Calculated properties

Task: estimate the hybrid DFT (HSE06) result for Ru4Ag2CuNi5 (Cm) (Cm order with 22% unlike pairs) (remark: doubtful: it includes the strain energy of another functional's geometry).
Answer: energy relative to the Cm order with 44% unlike pairs -0.988 meV/atom

Task: estimate the rVV10 result for In4Se5S3 (Cm) (Cm order with 40% unlike pairs).
Answer: energy relative to the Cm order with 44% unlike pairs -3.243 meV/atom

Task: estimate the PBEsol+D3(BJ) result for Ga2AlP3 (Cm) (Cm order with 50% unlike pairs).
Answer: energy relative to the Cm order with 44% unlike pairs 0.205 meV/atom